Calculated properties

silicon-I, Y in an interstitial position, net spin moment: 0 μB for charge +3, 1 μB for charge +2; HSE06 (remark: from an extrapolated curve; such barriers missed their lab check, and real ones can be far lower); classical barrier to electron trapping by the defect in charge state +3, from configuration-coordinate curves: 2.45 eV
monoclinic hafnium oxide in P21/c, monoclinic, O-site F neighboring an O vacancy, at O sites with 4 Hf neighbors (average 2.20 Å) and 3 Hf neighbors (average 2.08 Å), spin moment 1 μB in the +2 charge state and 0 μB in the +1 charge state, with the +2 charge state in a metastable structure; DD-r2SCAN (remark: the pair isn't bound at some charges; such barriers missed their lab check, and real ones can be far lower); classical barrier to electron trapping by the defect in charge state +2, from configuration-coordinate curves: 0.71 eV; Marcus barrier height for electron trapping at the defect with charge +2: 0.65 eV
IGZO in P2/m, monoclinic, indium–oxygen divacancy, cation-ordered, In site with 6 O neighbours (mean 2.19 Å) and O site with 3 In + 1 Zn neighbours (mean 2.12 Å), moment 1 μB in charge state +2 and 2 μB in charge state +1, metastable configuration at charge +1; r2SCAN (remark: one charge is never the lowest (negative U); a lower electronic state was found; one charge would lose its carrier to a band; such barriers missed their lab check, and real ones can be far lower); ΔE_b for hole capture, q = +1 (classical, from potential energy curves along the configuration coordinate): 0.39 eV
β-silicon nitride in P63/m, hexagonal, Ti in an interstitial position, net spin moment: 1 μB for charge -1, 0 μB for charge -2; HISS (remark: one charge is never the lowest (negative U); a lower electronic state was found; such barriers missed their lab check, and real ones can be far lower); classical barrier to electron trapping by the defect in charge state -1, from configuration-coordinate curves: 0.00 eV; Marcus barrier height for electron trapping at the defect with charge -1: 0.00 eV